Crystal & Symmetry & Method & Result \\
\hline
Mg2MnPt9 & P4/mmm & DFT (r2SCAN) & Mn-projected spin moment magnitude from a calculation with spin-orbit coupling 4.03 Bohr magnetons; net spin moment with SOC 4.03 μB per formula unit \\
rhombohedral VRh4Zn3 & R-3m, No. 166 & DFT (r2SCAN) & mean Bader charge on vanadium atoms 1.31 e; mean Bader charge on rhodium atoms -0.64 e; mean Bader charge on zinc atoms 0.42 e \\